Computed values

| Compound | Symmetry | Case | Theory | Remark | Result |
|---|---|---|---|---|---|
| bare monoclinic HfO2(001) | - | O atom (bonded to O and 2 Hf of the surface) of adsorbed atomic O, coverage 0.95 per nm² | r2SCAN on r2SCAN+rVV10 geometries | the surface is metastable, as it has a lower form; less sure, as electrons probably drifted into a level that the hole pulls down | O Bader charge (core-hole state, incl. hole charge) -0.39 e; extra electrons in the adsorbate's Bader volumes with the core hole relative to the ground state (overestimate of charge transfer) 0.71 |
| α-quartz SiO2 | P3221 | Ge on Si's site next to interstitial Li, charge +1, atom: O with 1 Si at 1.64 Å, 1 Ge at 1.77 Å and 1 Li at 1.93 Å, 1.8 Å from the defect | r²SCAN | - | O Bader charge q (ground state) -1.49 e; change in O Bader charge relative to the perfect crystal 0.14 e |